Simulation summary

When Rb2SnBr2Cl4 in I4/mmm is calculated with DFT (LDA), the formation enthalpy is -1.64 eV/atom. When Zr2V3Ru in P63/mmc is calculated with DFT-r2SCAN, the unit-cell parameter a is 5.282 Å, the unit-cell parameter c is 8.179 Å, the density is 7.333 g/cm^3, the mean nearest-neighbor separation is 2.690 Å and the minimum distance between any two atoms is 2.562 Å. We ran r²SCAN+SOC on Y3PdZn3Si2 in P-62m and found that its electronic DOS in a window of about ±0.2 eV centered on the Fermi energy is 0.380 states/eV per atom. When a neutral vacant Sr site (9-fold site) in Sr8PtBi5 in I-4 (28-atom supercell, elemental reference states) is calculated with DFT-HSE06 (remark: doubtful: it includes the strain energy of another functional's geometry), the energy of formation is 2.32 eV. We ran SevenNet-0 (machine-learned potential) on Ag substituting for Pd (next to 4 Hf and 8 Pd) in HfPd6Al in P4/mmm (1 out of 24) and found that its ΔE_sub is 0.98 eV. When TaW3Nb in Fmm2 is calculated with PET-MAD-S 1.6 (machine-learned potential), the V/N is 16.7 Å3/atom. We ran DFT-r2SCAN on Ga substituting for Al in TiMo2Al in F-43m (1 in 16) and found that its unit-cell parameter a is 6.282 Å, its average distance from the impurity site to the 8 nearest atoms is 2.715 Å and its change in average atomic volume is -0.071 %. When Ba6Sr8Ca in R-3 is calculated with PET-OMAD-S (machine-learned potential), the V/N is 54.7 Å3/atom. Experimentally, undoped BaTiO3 (tetragonal, P4mm) has a band gap of 3.2 eV (approximate). We ran optPBE-vdW on Br substituting for O (site 1 of 2) in hexagonal BaTiO3 in P63/mmc (1 in 18) and found that its calculated max. energy gap near E_F is 1.970 eV and its calculated gap between the highest occupied and lowest unoccupied levels is 0.000 eV. We ran r²SCAN+SOC on As substituting for Se (site 4 of 6) in a sheet of PdZrWSe6 (1 out of 18) and found that its electronic DOS in a window of about ±0.4 eV centered on the Fermi energy is 0.260 states/eV per atom. When Bi substituting for V in VSi2 in P3212 (1 in 9) is calculated with PBEsol+DMFT, the largest screened d-shell local moment in the paramagnetic phase is 0.228 Bohr magnetons and the max. instantaneous d moment is 1.856 Bohr magnetons. We ran DFT-PBEsol on the (10-10) surface plane of La3CoGa3Ge2 in P-62m (6.2 Å thick layer) and found that its surface energy is 1.01 J/m^2. When the (111) surface plane of HoIn3 in Pm-3m (5.3 Å thick layer) is calculated with SevenNet-0 (machine-learned potential), the surface energy is 0.59 J/m^2. When the (110) surface of BaSr2Zn in P4/mmm (5.6 Å film) is calculated with SOGGA (remark: doubtful: it includes the strain energy of another functional's geometry), the surface energy is 0.44 J/m^2. We ran MS2 on TiIrRh2 in P4/mmm (remark: doubtful: it includes the strain energy of another functional's geometry) and found that its formation energy referenced to the Pm-3m phases of TiIr3 and TiRh3 is -5.052 meV per atom. We ran DFT-PBEsol on Ti5Ru4Ga in P4/mmm and found that its C44 is 97.01 GPa, its ν (Hill average) is 0.293, its polycrystalline P-wave velocity is 6.358 km/s, its isotropic aggregate V_S is 3.441 km/s and its Debye temperature derived from elastic moduli is 470.6 K. When K2MgGeSe4 in I-42m is calculated with MACE-MPA-0 (machine-learned potential), the lowest Γ-point phonon frequency excluding acoustic modes (imaginary reported as negative) is 41.02 cm-1. When a neutral vacant O site in LaNi2O4 in I41/a (28-atom supercell, elemental reference states) is calculated with DFT-r2SCAN, the energy of formation is 3.19 eV. When the (11-20) surface plane of SrPtTeO6 in P312 (10.5 Å thick layer) is calculated with r²SCAN+rVV10, the ionization potential (IP) is 6.01 eV. When a neutral Hf self-interstitial in Hf2Zr2S7Se in P3m1 (48-atom host supercell) is calculated with r²SCAN+rVV10 (remark: doubtful), the total spin moment per cell is 0.444 Bohr magnetons and the largest local magnetic moment (spin contribution) is 0.040 Bohr magnetons. When K substituting for Ba (site 2 of 2) in Ba3ZrFe2O9 in P-3m1 (1 out of 9) is calculated with DFT-HSE06 (remark: doubtful: the cell isn't fully relaxed), the calculated max. energy gap near E_F is 1.634 eV, the calculated gap between the highest occupied and lowest unoccupied levels is 1.634 eV, the total spin moment per cell is 23 Bohr magnetons and the largest local magnetic moment (spin contribution) is 3.998 Bohr magnetons. We ran DFT-r2SCAN on Pt2CuAl3 in P-4m2 and found that its electronic DOS in a window of about ±0.4 eV centered on the Fermi energy is 0.368 states/eV per atom. We ran HISS on the (10-11) surface plane of SrMn2F6 in P-31m (7.0 Å thick layer) and found that its ionization potential (IP) is 7.22 eV. We ran rVV10 on Sb substituting for Pt (site 1 of 2) in SnPt3Se8 in C2/m (1 out of 6) (remark: doubtful: it relaxed to a cell whose proportions differ from the given one's by over 8%) and found that its electronic DOS in a window of about ±0.4 eV centered on the Fermi energy is 0.283 states/eV per atom.